formula & space group & functional & nearest neighbours (Ru–O) [Å] & nearest neighbours (Cu–O) [Å] & nearest neighbours (Bi–O) [Å] \\
\hline
Bi2CuRuO6 & P21/c & r2SCAN+U & 1.97 & 2.02 & 2.24 \\